C4H10S [P1] was studied in HSE06+D3(BJ), where its CBM effective mass equals 0.98 m_0.

MgAg2C2O6 [R-3] (using the Na2MgC2O6 cell parameters) was studied in rSCAN, where its CBM effective mass equals 0.58 m_0.

Ag2GeS3 [Cc] was studied in SOGGA (remark: doubtful: the gap is so narrow that the bands may be inverted), where its CBM effective mass equals 0.08 m_0.

Within LDA, ScInGaCoO6 [R3] (remark: doubtful) is found to have a CBM effective mass of 2.54 m_0.